the gas-phase oxidative addition CuCp + CH4 → CuH(CH3)Cp was studied in ωB97X-D3(BJ) (remark: a species has a lower, rearranged form; a species is a high-lying triplet, not what would really form), where its Hirshfeld charge on the Cu in the product equals 0.43 e.
Within ωB97X-D3(BJ), the gas-phase insertion CuCl + SiHCl → Cu(SiHCl2) is found to have a Hirshfeld charge on the Cu in the product of 0.28 e and a Hirshfeld charge on the Si in the product of 0.10 e.